DFT results

| Crystal | Symmetry | Method | Remark | ΔH_mix relative to VPt₃ (I4/mmm) and VFe₃ (I4/mmm) [meV/atom] |
|---|---|---|---|---|
| V2Fe3Pt3 | C222 | SCAN+rVV10 | doubtful: it includes the strain energy of another functional's geometry | -226.0 |
| V2Fe5Pt | C222 | MACE-MPA-0 (machine-learned potential) | doubtful: the cell and its end members may not have kept one structure | -5.559 |